First-principles data

bare Ru(0001), (benzene)(1,3-cyclohexadiene)ruthenium adsorbed on a full inhibitor layer of bis(dimethylamino)dimethylsilane (bound by SiMe2(NMe2)2 → SiC6H17N2* + ½ H2; 1.9 per nm²), less one molecule per cell,, 1.57 nm² cell by r²SCAN+rVV10 => shortest distance from the molecule's C to the surface's Ru 2.14 angstrom, smallest adsorbate–substrate Ru–Ru separation 2.39 angstrom, h(Ru) of the precursor above the uppermost heavy atom of the unperturbed layer -2.7 angstrom, net Bader charge on the adsorbed molecule -0.71 e